Simulation summary

According to LDA, WSiGe [Cmmm, #65] has a formation enthalpy of -0.2 eV/atom.